{"formula": "gas-phase reaction PH2Et → PH2 + Et", "xc": "ωB97M-V//PBE0-D3(BJ)", "bond dissociation enthalpy at 298 K [kJ/mol]": 295.2, "Gibbs energy of reaction at 298 K and 1 bar [kJ/mol]": 242, "Gibbs energy of reaction at 500 K and 1 bar [kJ/mol]": 205, "Gibbs energy of reaction at 700 K and 1 bar [kJ/mol]": 169}
{"formula": "a-InGaO (In:Ga = 1:1)", "case": "O atom (bonded to 1 In and 2 Ga; 2.85 Å from the defect) at interstitial H (charge -1; as H on metal; nearest metals In at 1.8 Å, Ga at 2.7 Å, In at 2.8 Å, Ga at 2.9 Å and Ga at 3.1 Å)", "xc": "HSE06 on r2SCAN geometries", "remark": "such values missed their lab check; a learned potential made the glass; usually not the lowest form at this charge", "quadrupole coupling C_Q of ¹⁷O [MHz]": 5.02}
{"formula": "zinc-blende Si0.5Ge0.5", "sg": "No. 216", "case": "B replacing Ge paired with a Si vacancy defect, an ordered alloy, charge -1, spin 1, about C3v symmetry, nucleus: Ge with 3 Si at 2.42 Å, with the most spin, mean of 3 alike", "xc": "HSE", "remark": "the ground state is unsure; the isotropic part lacks core polarization", "isotropic ⁷³Ge hyperfine coupling a [MHz]": -112, "axial ⁷³Ge hyperfine coupling b (A∥ = a + 2b) [MHz]": -7.04}
{"formula": "a-Si3N4 with 4.3 NH2/nm² and 4.3 NH/nm²", "case": "surface N atom (bonded to H and 2 Si, and to Al of the adsorbate; 1.0 Å below the adsorbate-free surface's top heavy atom) beside intact adsorbed AlEt3, coverage 0.86 per nm²", "xc": "r2SCAN+rVV10", "remark": "one small patch, and a learned potential made the glass; the surface is metastable, as it has a lower form", "bond length N-H [Å]": 1.03, "shortest bond length N-Si [Å]": 1.81, "longest bond length N-Si [Å]": 1.82, "bond length N-Al (to the adsorbate) [Å]": 2.01}
{"formula": "amorphous In-Ga-Zn oxide (In:Ga:Zn = 3:2:1)", "case": "O atom (bonded to 3 In and 1 Zn at 1.94 to 2.41 Å), defect-free, quenched sample 2", "xc": "r²SCAN", "remark": "such values missed their lab check; a learned potential made the glass", "quadrupole coupling C_Q of ¹⁷O [MHz]": 2.42, "field-gradient asymmetry η": 0.83}
{"formula": "a-Ta2O5 (4.7 OH/nm²)", "case": "reaction Hf(NMe2)4 → HfC8H24N4(H2)* (in which the surface's O-H bond parts, with what it took from the surface in brackets; Hf(NMe2)4 = tetrakis(dimethylamido)hafnium) at a full inhibitor layer of bis(dimethylamino)dimethylsilane (bound by SiMe2(NMe2)2 + H* → SiC4H12N* + C2H7N; 3.1 per nm²), less one molecule per cell,, 1.27 nm² cell", "xc": "HSE06-D3(BJ)//r2SCAN+rVV10", "remark": "not checked against measurements; a lower path may exist; from a constrained structure, not a true saddle; one patch of a glass that a learned potential made; the slab has a lower form", "transition-state energy (relative to the separated reactants) [eV]": -0.20, "activation barrier (from the adsorbed state) [eV]": 0.76}
{"formula": "dissociation of adsorbed Al(CH3CH(CH2)CH3)(CH3) into adsorbed Al(CH3CH(CH2)CH3) and CH3 on Al-terminated Al3Ti(110)", "xc": "harmonic transition-state theory on r2SCAN+rVV10//rev-vdW-DF2", "remark": "the same calculation in rev-vdW-DF2 missed its lab check on barriers; no saddle, as the path falls straight to the products", "log10 of the forward rate constant in s⁻¹ (200 °C)": 11.8, "log10 of the forward rate constant in s⁻¹ (300 °C)": 11.9, "log10 of the forward rate constant in s⁻¹ (400 °C)": 11.9, "log10 of the backward rate constant in s⁻¹ (300 °C, per site at unit coverages)": 11.7}
{"formula": "gas-phase dissociative ionization e⁻ + TiCl(NMe2) → Ti(NMe2)⁺ + Cl + 2 e⁻", "xc": "B2GP-PLYP-D3(BJ)//ωB97X-D3(BJ)", "remark": "not checked against measurements; an electronic state is unsure", "thermochemical threshold energy at 0 K [eV]": 11.06}
{"formula": "the reaction RhH(PF3)4* + H* → Rh(PF3)4* + H2* on Al/Rh-terminated RhAl(110)", "xc": "RPBE//rev-vdW-DF2", "remark": "this method puts whole depositions too far uphill", "reaction energy (each species adsorbed separately) [eV]": 0.31}
{"formula": "Ga dissolved interstitially in low-k organosilicate glass (SiCOH) with two CH3 groups for every three Si", "case": "Fermi level at mid-gap", "xc": "r²SCAN", "remark": "not checked against measurements; the glass is a bond-switching model", "most stable charge state [e]": 1}
{"formula": "gas-phase abstraction Si(CH3)3(N(CH3)2) + CH3 → Si(CH3)3(N(CH2)(CH3)) + CH4", "xc": "PBE0-D3(BJ)//ωB97X-D3(BJ)", "remark": "the same calculation in ωB97M-V missed its lab check on activation energies", "activation enthalpy at 298 K (from separated reactants, doublet path) [kJ/mol]": 16.2}
{"formula": "Br/Si(100), coverage 8.5 Br nm⁻², adsorbed on the clean p(2×2) buckled-dimer reconstruction", "case": "reaction 1/2 Br2(g) → Br(surface), 1.18 nm² cell", "xc": "rev-vdW-DF2//r2SCAN+rVV10", "remark": "r2SCAN+rVV10 missed its lab check on metals; a rebuilt layer, which a real surface needn't reach", "mean reaction energy (from zero up to this coverage) [eV]": -1.83, "mean reaction energy (from 6.8 per nm² up to this coverage) [eV]": -0.21}
{"formula": "the reaction CHNCH* → CHNC* + H* on Ir(111)", "xc": "rev-vdW-DF2", "C-H distance in the transition state (breaking bond) [Å]": 1.48, "magnitude of the transition state's imaginary frequency (rigid slab) [cm-1]": 715, "net Bader charge on the adsorbate in the transition state [e]": -0.39, "zero-point correction to the forward barrier [eV]": -0.16}
{"formula": "the gas-phase silylation WH2Cp2 + SiH4 → WH(SiH3)Cp2 + H2", "xc": "ωB97X-D3(BJ)", "W-H distance (reacting bond in the first reactant) [Å]": 1.70, "W-H Mayer bond order (reacting bond in the first reactant)": 0.90, "Hirshfeld charge on the W in the first reactant [e]": 0.17, "H-Si distance (reacting bond in the second reactant) [Å]": 1.48, "H-Si Mayer bond order (reacting bond in the second reactant)": 0.96}
{"formula": "(2×2)-O/Ru(0001) with 1/4 ML of O at hcp sites", "case": "reaction SiMe3(NMe2) → C5H14NSi* + H* (by C-H scission, on the surface's metal atoms; SiMe3(NMe2) = (dimethylamino)trimethylsilane), 1.01 nm² cell, gas at 10 Pa", "xc": "transition-state theory on optB88-vdW//r2SCAN+rVV10", "remark": "r2SCAN+rVV10 missed its lab check on sticking probabilities", "Arrhenius activation energy of the reaction from the adsorbed state (250 °C) [eV]": 0.31, "log10 of the rate constant of the reaction from the adsorbed state in s⁻¹ (250 °C)": 10.9, "log10 of the reverse rate constant in s⁻¹ (250 °C)": 12.4, "log10 of the reaction probability per collision (250 °C)": 0.0}
{"formula": "reaction Al(CH3)* + H* → Al* + CH4* on Al-terminated θ-CuAl2(001)", "xc": "r2SCAN+rVV10//rev-vdW-DF2", "remark": "the same calculation in rev-vdW-DF2 missed its lab check; a lower minimum lies just before the saddle", "activation barrier from the separately adsorbed reactants [eV]": 1.56}
{"formula": "the gas-phase reaction SiHCl3 → SiCl3 + H", "xc": "r2SCAN+rVV10//PBE0-D3(BJ)", "remark": "not checked against measurements", "reaction enthalpy at 298 K [kJ/mol]": 363.2}
{"formula": "a-TiO2 (4.1 OH/nm²)", "case": "reaction O-H* + Ru(EtCp)2 → O-Ru(EtCp)* + EtCpH (Ru(EtCp)2 = bis(ethylcyclopentadienyl)ruthenium) at a full inhibitor layer of bis(dimethylamino)dimethylsilane (bound by SiMe2(NMe2)2 + H* → SiC4H12N* + C2H7N; 2.0 per nm²), less one molecule per cell,, 1.46 nm² cell", "xc": "optB88-vdW//r2SCAN+rVV10", "remark": "not checked against measurements; from a constrained structure, not a true saddle; one patch of a glass that a learned potential made", "transition-state energy (relative to the separated reactants) [eV]": -0.08, "activation barrier (from the adsorbed state) [eV]": 1.19, "shift of the transition-state energy by the inhibitor (inhibited less uninhibited surface, each at its best site) [eV]": -0.11}
{"formula": "clean (10-10)-oriented AlN surface", "case": "reaction Al(CH3)3(g) → Al(CH3)2* + CH3* (dissociative adsorption; Al(CH3)2 goes to the N atom and CH3 to the Al atom) at two bonded surface atoms (bare Al and bare N), 1.23 nm² cell", "xc": "transition-state theory on r2SCAN+rVV10", "remark": "this method missed its lab check on barriers", "log10 of the rate constant of crossing the barrier in s⁻¹ (from the adsorbed state, 1100 °C)": 12.0, "log10 of the rate constant of crossing the barrier in s⁻¹ (from the adsorbed state, 1350 °C)": 12.0, "log10 of the rate constant of crossing the barrier in s⁻¹ (from the adsorbed state, 1600 °C)": 12.1}
{"formula": "the gas-phase reaction AlCl3(AsH3) → AlCl3 + AsH3", "xc": "PBE0-D3(BJ)", "remark": "this method missed its lab check", "bond dissociation enthalpy at 298 K [kJ/mol]": 68.6, "reaction entropy at 298 K and 1 bar [J/(mol K)]": 137}
{"formula": "gas-phase dissociation TaCl4(dmp)⁻ → TaCl4⁻ + dmp", "case": "dmp: 3-dimethylaminopropyl", "xc": "ωB97M-V//ωB97X-D3(BJ)", "remark": "not checked against measurements; a ground state's spin is unsure", "dissociation energy at 0 K [eV]": 3.37}
{"formula": "a-SiO2 (4.1 OH/nm²)", "case": "MoO2Cl2 adsorbed on a full inhibitor layer of (diethylamino)trimethylsilane (bound by SiMe3(NEt2) + H* → SiC3H9* + C4H11N; 2.8 per nm²), 1.45 nm² cell", "xc": "ωB97M-V//r2SCAN+rVV10", "remark": "not checked against measurements; one patch of a glass that a learned potential made; the slab has a lower form", "molecular adsorption energy (negative if bound) [eV]": -0.52}
{"formula": "cubic BAs", "case": "Sn replacing B, charge +1, no free-carrier scattering, 1e20 defects/cm³", "xc": "HSE06 (partly with r2SCAN force constants) + T-matrix and Boltzmann transport", "remark": "the same calculation in r2SCAN missed its lab check on dopants that give free carriers; from a small supercell, whose images affect the defect strongly", "mean phonon-defect scattering rate from the mass change alone (1.5 THz) [ns⁻¹]": 0.57, "mean phonon-defect scattering rate from the mass change alone (2 THz) [ns⁻¹]": 2.3, "mean phonon-defect scattering rate from the mass change alone (3 THz) [ns⁻¹]": 32, "mean phonon-defect scattering rate from the mass change alone (4 THz) [ns⁻¹]": 130, "mean phonon-defect scattering rate from the mass change alone (6 THz) [ns⁻¹]": 37, "mean phonon-defect scattering rate from the mass change alone (8 THz) [ns⁻¹]": 45}
{"formula": "isolated CO molecule on unsupported graphene with a V6 pore (one hexagon removed) lined by 6 N atoms in place of C", "case": "at the transition state for passing through", "xc": "r2SCAN+rVV10", "distance of its centre of mass from the sheet's mid-plane [Å]": 0.29, "lateral distance of its centre of mass from the defect's centre [Å]": 0.00, "acute angle between the line from the molecule's O to its C and the sheet's normal [degrees]": 1, "Bader charge of the molecule [e]": -0.02, "shortest distance from the molecule's O to the sheet's N [Å]": 2.86, "O-C bond length in the molecule [Å]": 1.130}